First-principles data

According to DFT (r2SCAN), the Pt-Cd-Zn compound Pt6CdZn3 [P21/m] has a ΔEf of -0.47 eV per atom.
According to DFT (r2SCAN), NiCoO3 [R-3] has a ΔEf of -1.20 eV per atom.
According to DFT (r2SCAN), Sc2TiNi3 [Immm] has a ΔEf of -0.46 eV per atom.
In the lab, Na2CrO4 (Cmcm) shows a formation enthalpy of -1342.2 kJ/mol (298 K). According to DFT (r2SCAN), the sodium chromium oxide Na2CrO4 [Cmcm] has a ΔEf of -2.06 eV per atom.
At the BEEF-vdW level, the titanium platinum silicide TiPtSi [Pnma] shows a ΔEf of -0.95 eV per atom.
According to DFT (r2SCAN), the Hf-Os-Rh compound Hf2OsRh [Fm-3m] has a ΔEf of -0.82 eV per atom.
According to HSEsol, In5As3Se3 [Pmm2] has a ΔEf of -0.46 eV per atom.
According to r2SCAN+U, the magnesium manganese telluride MgMnTe2 [P-4m2] has a ΔEf of -0.83 eV per atom.